G0W0@ωB97X-D3(BJ)//ωB97X-D3(BJ) predicts that gaseous AlMe2(PH3) (name: dimethyl(phosphine)aluminium) (remark: not checked against measurements) has a binding energy of occupied level 1 (counted from the highest, with levels of like energy grouped) of 6.2 eV, a binding energy of occupied level 2 (counted from the highest, with levels of like energy grouped) of 9.5 eV, a binding energy of occupied level 3 (counted from the highest, with levels of like energy grouped) of 9.7 eV, a binding energy of occupied level 4 (counted from the highest, with levels of like energy grouped) of 10.5 eV, a binding energy of occupied level 5 (counted from the highest, with levels of like energy grouped) of 10.7 eV and a binding energy of occupied level 6 (counted from the highest, with levels of like energy grouped) of 13.2 eV.
G0W0@ωB97X-D3(BJ)//ωB97X-D3(BJ) predicts that gaseous SiMe3(nBu) (name: butyltrimethylsilane) has a binding energy of occupied level 1 (counted from the highest, with levels of like energy grouped) of 10.1 eV, a binding energy of occupied level 2 (counted from the highest, with levels of like energy grouped) of 10.8 eV, a binding energy of occupied level 3 (counted from the highest, with levels of like energy grouped) of 11.8 eV, a binding energy of occupied level 4 (counted from the highest, with levels of like energy grouped) of 12.0 eV, a binding energy of occupied level 5 (counted from the highest, with levels of like energy grouped) of 12.5 eV and a binding energy of occupied level 6 (counted from the highest, with levels of like energy grouped) of 12.6 eV.
G0W0@ωB97X-D3(BJ)//ωB97X-D3(BJ) gives gaseous MoF (name: molybdenum monofluoride) (remark: not checked against measurements) a binding energy of occupied level 1 (counted from the highest, with levels of like energy grouped) of 8.0 eV, a binding energy of occupied level 2 (counted from the highest, with levels of like energy grouped) of 8.6 eV, a binding energy of occupied level 3 (counted from the highest, with levels of like energy grouped) of 9.2 eV, a binding energy of occupied level 4 (counted from the highest, with levels of like energy grouped) of 13.2 eV, a binding energy of occupied level 5 (counted from the highest, with levels of like energy grouped) of 13.9 eV and a binding energy of occupied level 6 (counted from the highest, with levels of like energy grouped) of 14.2 eV.
G0W0@ωB97X-D3(BJ)//ωB97X-D3(BJ) gives gaseous HfCpBr (name: bromo(cyclopentadienyl)hafnium) (remark: not checked against measurements; a ground state's spin is unsure; spin-contaminated) a binding energy of occupied level 1 (counted from the highest, with levels of like energy grouped) of 6.5 eV, a binding energy of occupied level 2 (counted from the highest, with levels of like energy grouped) of 9.6 eV, a binding energy of occupied level 3 (counted from the highest, with levels of like energy grouped) of 10.5 eV, a binding energy of occupied level 4 (counted from the highest, with levels of like energy grouped) of 11.2 eV, a binding energy of occupied level 5 (counted from the highest, with levels of like energy grouped) of 13.7 eV and a binding energy of occupied level 6 (counted from the highest, with levels of like energy grouped) of 14.1 eV.
G0W0@ωB97X-D3(BJ)//ωB97X-D3(BJ) gives gaseous Pd(OH)2 (name: dihydroxopalladium) (remark: not checked against measurements) a binding energy of occupied level 1 (counted from the highest, with levels of like energy grouped) of 10.0 eV, a binding energy of occupied level 2 (counted from the highest, with levels of like energy grouped) of 10.2 eV, a binding energy of occupied level 3 (counted from the highest, with levels of like energy grouped) of 10.4 eV, a binding energy of occupied level 4 (counted from the highest, with levels of like energy grouped) of 10.6 eV, a binding energy of occupied level 5 (counted from the highest, with levels of like energy grouped) of 11.2 eV and a binding energy of occupied level 6 (counted from the highest, with levels of like energy grouped) of 11.2 eV.
G0W0@ωB97X-D3(BJ)//ωB97X-D3(BJ) predicts that gaseous CF3COOH (name: trifluoroacetic acid) has a binding energy of occupied level 1 (counted from the highest, with levels of like energy grouped) of 12.2 eV, a binding energy of occupied level 2 (counted from the highest, with levels of like energy grouped) of 13.4 eV, a binding energy of occupied level 3 (counted from the highest, with levels of like energy grouped) of 15.1 eV, a binding energy of occupied level 4 (counted from the highest, with levels of like energy grouped) of 15.8 eV, a binding energy of occupied level 5 (counted from the highest, with levels of like energy grouped) of 16.3 eV and a binding energy of occupied level 6 (counted from the highest, with levels of like energy grouped) of 16.9 eV.
G0W0@ωB97X-D3(BJ)//ωB97X-D3(BJ) gives gaseous NBr (name: nitrogen monobromide) (remark: not checked against measurements) a binding energy of occupied level 1 (counted from the highest, with levels of like energy grouped) of 10.8 eV, a binding energy of occupied level 2 (counted from the highest, with levels of like energy grouped) of 12.6 eV, a binding energy of occupied level 3 (counted from the highest, with levels of like energy grouped) of 13.3 eV, a binding energy of occupied level 4 (counted from the highest, with levels of like energy grouped) of 14.4 eV, a binding energy of occupied level 5 (counted from the highest, with levels of like energy grouped) of 14.5 eV and a binding energy of occupied level 6 (counted from the highest, with levels of like energy grouped) of 20.7 eV.
G0W0@ωB97X-D3(BJ)//ωB97X-D3(BJ) predicts that gaseous Al(CH2tBu)Cl2 (name: dichloro(neopentyl)aluminium) has a binding energy of occupied level 1 (counted from the highest, with levels of like energy grouped) of 10.4 eV.
G0W0@ωB97X-D3(BJ)//ωB97X-D3(BJ) gives gaseous Ta(OEt) (name: ethoxotantalum) (remark: not checked against measurements) a binding energy of occupied level 1 (counted from the highest, with levels of like energy grouped) of 6.3 eV, a binding energy of occupied level 2 (counted from the highest, with levels of like energy grouped) of 6.5 eV, a binding energy of occupied level 3 (counted from the highest, with levels of like energy grouped) of 7.6 eV, a binding energy of occupied level 4 (counted from the highest, with levels of like energy grouped) of 11.8 eV, a binding energy of occupied level 5 (counted from the highest, with levels of like energy grouped) of 13.9 eV and a binding energy of occupied level 6 (counted from the highest, with levels of like energy grouped) of 14.2 eV.
G0W0@ωB97X-D3(BJ)//ωB97X-D3(BJ) gives gaseous NbFCl3 (name: trichlorofluoroniobium) (remark: not checked against measurements) a binding energy of occupied level 1 (counted from the highest, with levels of like energy grouped) of 8.3 eV, a binding energy of occupied level 2 (counted from the highest, with levels of like energy grouped) of 12.0 eV, a binding energy of occupied level 3 (counted from the highest, with levels of like energy grouped) of 12.4 eV, a binding energy of occupied level 4 (counted from the highest, with levels of like energy grouped) of 12.9 eV, a binding energy of occupied level 5 (counted from the highest, with levels of like energy grouped) of 13.2 eV and a binding energy of occupied level 6 (counted from the highest, with levels of like energy grouped) of 13.3 eV.
G0W0@ωB97X-D3(BJ)//ωB97X-D3(BJ) predicts that gaseous Me2CO (name: acetone) has a binding energy of occupied level 1 (counted from the highest, with levels of like energy grouped) of 10.0 eV, a binding energy of occupied level 2 (counted from the highest, with levels of like energy grouped) of 12.9 eV, a binding energy of occupied level 3 (counted from the highest, with levels of like energy grouped) of 13.8 eV, a binding energy of occupied level 4 (counted from the highest, with levels of like energy grouped) of 14.3 eV, a binding energy of occupied level 5 (counted from the highest, with levels of like energy grouped) of 14.5 eV and a binding energy of occupied level 6 (counted from the highest, with levels of like energy grouped) of 15.9 eV.
G0W0@ωB97X-D3(BJ)//ωB97X-D3(BJ) predicts that gaseous ZnMe(OSiH3) (name: methyl(siloxo)zinc) has a binding energy of occupied level 1 (counted from the highest, with levels of like energy grouped) of 10.8 eV.